[PET-MAD, on structures that it relaxed and DFT didn't] (1 1 0)-oriented NiMgLi2As2 surface (#122) (remark: on (110), next to As and Ni): E_ads(dissociated H2, adjacent fragments, MLIP//MLIP) = 0.39 eV
[PET-MAD, on structures that it relaxed and DFT didn't] (3 1 -1)-oriented Cu3Pt2Mn2 surface (#12) (remark: on (31−1), next to Cu and Mn): E_ads(dissociated H2, adjacent fragments, MLIP//MLIP) = -1.58 eV
[PET-MAD, on structures that it relaxed and DFT didn't] (0 0 1)-oriented In3AgPdRh4Mn3 surface (#4) (remark: on (001), next to Mn and Pd): E_ads(dissociated H2, adjacent fragments, MLIP//MLIP) = -1.31 eV
[PET-MAD, on structures that it relaxed and DFT didn't] (0 0 1)-oriented Ni2Cu14Te15 surface (#6) (remark: on the first side of (001), next to Cu and Ni): E_ads(dissociated H2, adjacent fragments, MLIP//MLIP) = -0.66 eV